Computed values

When Sn3Pb2Si (Cm) is calculated with DFT (LDA) (remark: doubtful: it includes the strain energy of another functional's geometry), the formation energy is 0.20 eV atom⁻¹.
We ran DFT-r2SCAN on WRh (P4/mmm) and found that its formation energy is -0.15 eV atom⁻¹.
When TaHfSe4 (P2/m) is calculated with DFT (LDA) (remark: doubtful: it includes the strain energy of another functional's geometry), the formation energy is -1.05 eV atom⁻¹.
We ran DFT (LDA) on a two-dimensional crystal of BiSbTe3 (remark: doubtful: it includes the strain energy of another functional's geometry) and found that its formation energy is -0.07 eV atom⁻¹.
We ran revPBE on AlGaIn2Sb4 (Cm) (remark: doubtful: it includes the strain energy of another functional's geometry) and found that its formation energy is -0.16 eV atom⁻¹.
We ran DFT-PBE on NiPt2Si6 (P-3m1) and found that its formation energy is -0.36 eV atom⁻¹.
When ZrSe2 (Fm-3m) is calculated with SevenNet-0 (machine-learned potential) (remark: doubtful: it includes the strain energy of another functional's geometry), the formation energy is -1.18 eV atom⁻¹.
When V3TaSi3Ge (Pm) is calculated with vdW-DF-cx (remark: doubtful: the cells may differ in a second way, such as a distortion that only some of them made, so their differences needn't come from the stated change), the formation energy is -0.29 eV atom⁻¹.